Hf₂W₂MoTc₂Zn in P4/mmm | DFT-r2SCAN (remark: with spin-orbit coupling) | energy relative to the most stable decomposition products: 73 meV/atom
Mn₂Pd₂Al in I4/mmm | DFT-r2SCAN | ρ: 8.01 g/cm³ | energy relative to the most stable decomposition products: 8 meV/atom | cohesive energy E_c: 4.23 eV per atom | total density of states (TDOS) at E_F: 0.35 per eV per atom
MnAlB in C2/m | DFT-r2SCAN | ρ: 4.93 g/cm³ | energy relative to the most stable decomposition products: 143 meV/atom | cohesive energy E_c: 4.53 eV per atom | total density of states (TDOS) at E_F: 0.05 per eV per atom
Zn2Sn2As3P in Fmm2 | r2SCAN+rVV10 | volume: 24 Å^3/atom
Zn₄MoN₄ in P2₁ | DFT-r2SCAN | ρ: 6.01 g/cm³
PaMoO4 in I41md | DFT-r2SCAN | elastic shear modulus: 57 GPa | modulus of elasticity in tension: 154 GPa
(001) Mn₃S₄ surface in C2/m | r2SCAN+rVV10 | surface formation energy: 0.2 J m⁻²
V₄As₃ in Cmcm | DFT-PBEsol | ρ: 7.11 g/cm³ | total density of states (TDOS) at E_F: 0.82 per eV per atom
Si10B11 in P-1, no spin | DFT-r2SCAN | volume: 13 Å^3/atom
Al₃NbO₆ in P2₁/m | DFT-r2SCAN | theoretical minimum direct band gap: 0.60 eV
MnTi₂O₆ in I4₁/amd | DFT-HSE06 | theoretical bandgap: 1.8 eV
Mn₃N in Amm2 | DFT-r2SCAN | magnetic moment: 0.0 μ_B/atom
LiNi₅CoO₈ in Immm | r2SCAN+U (remark: not an altermagnet) | spin polarisation of the current along its most favourable direction: 0.00 % | largest altermagnetic band splitting: 0.00 eV | mean altermagnetic spin-splitting energy ⟨ΔE⟩: 0.000 eV
chalcopyrite ZnGeSb₂ | the relaxation of a second structure type (r2SCAN) | theoretical Kohn–Sham gap of the α-NaFeO₂-type polymorph: 0.00 eV
FeAlSb in P4/nmm | r2SCAN+rVV10 | enthalpy of formation: -0.1 eV per atom
Gd₃Nb₄O₃ in C2/m | DFT-r2SCAN | enthalpy of formation: -1.8 eV per atom
Ba4Mo2TcO12 in R-3m | r2SCAN+U | enthalpy of formation: -2.7 eV per atom
LaWO₅ in Cmmm | r2SCAN+rVV10 | maximum on-site magnetic moment: 0.22 Bohr magnetons | magnetic polarization J: 0.00 T | lowest energy among non-FM spin configurations, referenced to FM: -13 meV per magnetic atom
L12 Ni3Pd in Pm-3m | DFT-PBEsol | theoretical bandgap: 0.0 eV
Cd₂Ga₃P₃Se₂ in P4̄2m | r2SCAN+rVV10 | enthalpy of formation: -0.6 eV per atom
NbMnSi in P6̄2m, double counting: fixed, bands: pbesol, kelvin: 600 | PBEsol+DMFT at 600 K with a fixed double counting, paramagnetic | DMFT gap in the paramagnetic phase: 0.0 eV | mass renormalisation factor within DMFT: 2.28 | linear specific-heat coefficient γ (DMFT, per f.u.): 19.2 mJ/(mol K²) | DMFT long-time local moment along one axis in the paramagnetic state, maximum over sites: 1.07 Bohr magnetons | largest instantaneous local magnetic moment along one axis from DMFT: 2.21 Bohr magnetons
Al₃C in P1 | DFT-r2SCAN | ρ: 2.86 g/cm³ | energy relative to the most stable decomposition products: 71 meV/atom | cohesive energy E_c: 4.66 eV per atom | total density of states (TDOS) at E_F: 0.16 per eV per atom
senarmontite (Sb₂O₃) | diffusion Monte Carlo on cohesion (with LDA's fixed nodes) | DMC cohesive energy: 4.13 eV per atom; vs observed: Sb2O3 (phase not stated): cohesive energy 4.14 eV per atom (heats of formation)
Y7Ge in P21/c | DFT-r2SCAN | ρ: 4.57 g/cm³ | energy relative to the most stable decomposition products: 48 meV/atom | cohesive energy E_c: 4.35 eV per atom | total density of states (TDOS) at E_F: 0.73 per eV per atom